When the gas-phase dissociation TaMeCl4 → TaCl4 + CH3 is calculated with CCSD(T)//ωB97X-D3(BJ) (remark: not checked against measurements), the BDE at 0 K is 2.33 eV.
When an O atom (bonded to 4 Zn; 3.62 Å from the defect) at an O vacancy holding two H (charge +2; as one H on metal and a hydroxyl; the missing O was bonded to 2 Ga and 1 Zn; nearest metals Ga at 1.7 Å, Zn at 2.0 Å, Ga at 2.9 Å, Zn at 3.0 Å and Ga at 3.3 Å) in non-crystalline Ga-Zn oxide of metal composition Ga:Zn = 1:5 is calculated with r2SCAN meta-GGA (remark: such values missed their lab check; a learned potential made the glass), the electric quadrupole coupling constant C_Q of the O-17 nucleus is -2.66 MHz and the EFG tensor asymmetry is 0.86.
We ran rev-vdW-DF2//r2SCAN+rVV10 on Ta(NMe2)5 adsorbed on amorphous HfO2 with 6.7 F per nm² (coverage 0.84 per nm², intact) (remark: not checked against measurements; one small patch, and a learned potential made the glass; the surface is metastable, as it has a lower form; a bond of the surface opens) and found that its adsorption energy, defined as E(adsorbate/surface) − E(surface) − E(free adsorbate) is -1.32 eV.
When a supported Mg_5 cluster on bare TiC(100) (unreacted with the surface) is calculated with GGA-PBEsol (remark: the same calculation in r2SCAN+rVV10 missed its lab check; a larger cell may hold a lower, longer shape), the E(heaped or upright) − E(flat-lying) is 0.24 eV.